Simulation summary

1. Zr4CdGa intermetallic (space group I422), -1% uniaxial strain along [110]: MACE-MPA-0 (machine-learned potential) (remark: without LO-TO splitting) highest optical phonon frequency at Γ 178 cm⁻¹